First-principles data

## gallium zirconium nitride GaZr₃N₂ (P6₃/mmc, no. 194)
r2SCAN results
mean Bader basin volume (Ga): 23.2 Å³
mean Bader basin volume (Zr): 13.4 Å³
mean Bader basin volume (N): 12.5 Å³

## CeMg intermetallic (P4/mmm, no. 123)
r2SCAN results
mean Bader basin volume (Ce): 32.1 Å³
mean Bader basin volume (Mg): 27.9 Å³